Computed values

Calculations on cubic Pd7Cd in No. 225 (+2.4% biaxial strain parallel to (110)) with HISS yield a calculated band gap of 0.00 eV.

Calculations on triclinic TiGeSe4O12 in No. 2 with r2SCAN meta-GGA (remark: doubtful) yield a mean electron mass of 3.30 electron masses.

Calculations on monoclinic SrSb2Co2O7 in No. 5 with PBE+U yield a volume of 17.4 Å³ per atom.

Calculations on monoclinic C2Cl3N in No. 14 (at 1.5 GPa) with r2SCAN+D3(BJ) yield a calculated smallest direct gap of 4.500 eV.

Calculations on trigonal CaPdPO6 in No. 149 (at the lattice parameters of BaPdPO6) with r2SCAN meta-GGA yield a mean distance to the nearest neighbour of 1.854 Å and a mean distance from the Ca site to its 6 nearest neighbours of 2.632 Å.

Calculations on tetragonal Pt4Ag3Sn in No. 139 (+1.2% biaxial strain parallel to (110)) with SG4 yield a volume of 16.2 Å³ per atom.

With r2SCAN meta-GGA, we obtain for Ba3Sn5 in Cmcm (+3% biaxial strain in the (001) plane) an energy relative to the unstrained cell of 11.44 meV/atom and a mean in-plane stress, positive in tension of 1.720 GPa.

With rev-vdW-DF2, we obtain for rhombohedral C5N4 in No. 161 (+2% biaxial strain parallel to (11-20)) an onset of strong absorption (10 per μm) of 5.963 eV, a reflectance at 589 nm of 8.074 %, a refractive index at 589 nm of 1.794, an extinction coefficient at 589 nm of 0.000, a refractive index at 193 nm of 3.185 and an extinction coefficient at 193 nm of 0.733.